Computed values

At the vdW-DF level, the (001) facet of SrPdSi (strontium palladium silicide) (space group P213) (13.0 Å slab) shows a density of states within about 0.2 eV of the Fermi energy of 0.491 states/eV per atom. At the DFT-r2SCAN level, the (101) surface of Sc3Cu2Al (space group P4/mmm) (12.3 Å film) shows a density of states within about 0.2 eV of the Fermi energy of 0.715 states/eV per atom. At the optB88-vdW level, the (110) facet of Nb-Rh compound Nb3Rh (space group Fm-3m) (9.0 Å slab) shows a density of states within about 0.2 eV of the Fermi energy of 0.913 states/eV per atom. According to DFT-PBEsol, the (10-10) surface of YTaN2 (space group R-3m) (5.6 Å film) has a density of states within about 0.2 eV of the Fermi energy of 0.595 states/eV per atom. At the DFT (LDA) level, the (11-20) surface of CuSnSb (space group P3m1) (8.1 Å film) shows a density of states within about 0.2 eV of the Fermi energy of 0.617 states/eV per atom. At the DFT-HSE06 level, the (110) surface of Ru2NiCu (space group P4/mmm) (5.4 Å film) shows a density of states within about 0.2 eV of the Fermi energy of 0.919 states/eV per atom. According to DFT (LDA), the (101) surface of V5Cr4Ni (space group P4/mmm) (8.5 Å film) has a density of states within about 0.2 eV of the Fermi energy of 1.053 states/eV per atom. At the WC level, LaYGeSe (space group R3m) shows a density of states within about 0.2 eV of the Fermi energy of 0.272 states/eV per atom and a mean carrier speed at the Fermi energy of 3.600 10⁵ m/s.